The initial uptake of methoxo(methyl)bis(methylcyclopentadienyl)hafnium with no inhibitor on bare copper (111) vs. F- and NH-terminated amorphous Si₃N₄ (4.3 F and 4.3 NH per nm²) (precursor at 10 Pa) was studied in transition-state theory on optB88-vdW//r2SCAN+rVV10 (no better than guessing on published processes) (remark: r2SCAN+rVV10 missed its lab check on sticking probabilities; first steps on ideal surfaces, not a film's selectivity; one patch of a glass that a learned potential made; the limits are for a further step that takes 1 s or no time; the slab has a lower form; this approach missed its lab check on selectivity; uptake on Cu(111) may be too high), where its lower bound on log10 of the Cu(111)-to-fluorinated-Si₃N₄ uptake rate ratio (150 °C) equals -2.4, its lower bound on log10 of the Cu(111)-to-fluorinated-Si₃N₄ uptake rate ratio (250 °C) equals -1.9, its lower bound on log10 of the Cu(111)-to-fluorinated-Si₃N₄ uptake rate ratio (350 °C) equals -1.5, its upper limit of the common logarithm of the uptake rate on Cu(111) relative to fluorine-terminated Si₃N₄ at 150 °C equals 5.8, its upper limit of the common logarithm of the uptake rate on Cu(111) relative to fluorine-terminated Si₃N₄ at 250 °C equals 4.8 and its upper limit of the common logarithm of the uptake rate on Cu(111) relative to fluorine-terminated Si₃N₄ at 350 °C equals 4.1.